Computed values

An O vacancy (charge +1; the missing O was bonded to 2 Ga and 1 Zn; nearest metals Ga at 1.8 Å, Zn at 2.1 Å, Ga at 2.6 Å, Zn at 3.2 Å and Ga at 3.5 Å) in amorphous Ga-Zn oxide (Ga:Zn = 1:1) was studied in HSE06 on r2SCAN geometries (remark: not checked against measurements; a learned potential made the glass; this form is never the stable one in HSE06), where its overall ESR hyperfine broadening from In, Ga and H nuclei (standard deviation σ) equals 92.9 mT, its residual In, Ga and H hyperfine-induced ESR width without the dominant nucleus (SD of the full spectrum about its centre) equals 3.7 mT and its spin delocalization (participation ratio, fraction of the ~160-atom cell) equals 0.028.

Within transition-state theory on r2SCAN+rVV10, the reaction Ru(EtCp)2 → C14H17Ru* + H* (by C-H scission; Ru(EtCp)2 = bis(ethylcyclopentadienyl)ruthenium) at a full inhibitor layer of 1-octanethiol (bound by OctSH → C8H17S* + ½ H2; 6.1 per nm²) on bare Cu(111) surface (1.48 nm² cell, gas at 10 Pa) (remark: not checked against measurements; a structure isn't fully relaxed; a surface atom is drawn up, over an unknown barrier; from a constrained structure, not a true saddle; with estimated vibrations) is found to have a log10(ν / s⁻¹) of the reaction out of the adsorbed state at 250 °C of 13.9 and a log10 of the forward rate constant from the adsorbed state (s⁻¹) at 250 °C of -75.5.

An In atom (neighbours O at 2.04, 2.06, 2.13, 2.20 and 2.23 Å; nearest metal Ga at 2.86 Å; 3.81 Å from the defect) at an O vacancy (charge +1; the missing O was bonded to 2 In and 2 Ga; nearest metals Ga at 1.9 Å, In at 2.1 Å, Ga at 2.5 Å, In at 2.6 Å and Ga at 3.4 Å) in InGaZnO4 in a low-density amorphous state at 5.53 g/cm³ was studied in HSE06 on r2SCAN geometries (remark: a learned potential made the glass; this form is never the stable one in HSE06), where its Ns↑ − Ns↓ in the atom's PAW sphere equals 0.002 electrons, its p-orbital spin population in the atom's PAW sphere equals 0.000 electrons and its d contribution to the atomic spin moment inside the PAW sphere equals 0.000 electrons.

a shorted capacitor of polar (Pca21) Hf0.5Zr0.5O2 (111) between Ru(0001) electrodes (6 cation planes thick, ordered alloy, hcp Ru strained to fit the film, abrupt single-domain model, polarization counted from cubic fluorite, with 1/2 O removed for each outermost cation at its top interface, at the top electrode) was studied in RPBE on r2SCAN+rVV10 geometries (remark: the same calculation in r2SCAN+rVV10 missed its lab check; includes any change in the interface's bonding), where its electron barrier with polarization pointing away from the electrode minus that with it pointing toward the electrode equals 0.01 eV.

Within r2SCAN-D4//ωB97X-D3(BJ), gaseous GeOI2 (name: diiodooxogermanium) (remark: this method's mean absolute error is over its lab check's limit) is found to have an IP_vert of 9.64 eV.

Within r2SCAN ΔSCF on r2SCAN+rVV10 geometries, a C atom (bonded to 3 H and C; one of 2 alike) of intact adsorbed Ru(EtCp)2 on Ru(0001)-p(2×2)-O (θ = 1/4, hcp sites) (coverage 0.99 per nm²) (remark: not checked against measurements) is found to have an initial-state part of the C 1s shift (relative to C bonded to 3 H and C in gaseous Ru(EtCp)2, after adding the adsorbate-free surface's work function) of 1.13 eV.

Within HSE06, a water molecule taken up intact or as two OH groups by an amorphous oxide of indium, gallium and zinc in the atomic ratio 5:1:6 (at a site beside a void where it rests at charge 0 as two hydroxyls, with O bonded to Zn at 1.99 Å, In at 2.30 Å, In at 2.47 Å, and O bonded to Zn at 2.01 Å, Zn at 2.03 Å, In at 2.16 Å) (remark: a learned potential made the glass; not checked against measurements, and a related check on crystals missed; one site in one model) is found to have a reaction energy for dissociation of the molecule into two hydroxyls of -0.57 eV.

Mo(CO)6 adsorbed on amorphous TiO2 film surface with an areal OH density of 4.1/nm² (1.46 nm² cell, gas at 10 Pa) was studied in transition-state theory on rev-vdW-DF2//r2SCAN+rVV10 (remark: not checked against measurements; one patch of a glass that a learned potential made), where its log10 of the equilibrium fractional coverage of the molecular (non-dissociated) precursor state at 250 °C, ignoring its reactions equals -8.7.